First-principles data

LaCu4P3 in P4/nmm, (113) face; r2SCAN; work function φ: 4.0 eV